compound  symmetry  method  formation energy [eV per atom]
trigonal AcMgIO6  P312, no. 149  r²SCAN  -2.04
ZrPd5  Cmmm  r²SCAN  -0.62
Zr6RhCu5  Cmmm  r²SCAN  -0.23
K2Li2NpTe4  C2/m  r²SCAN+rVV10  -1.25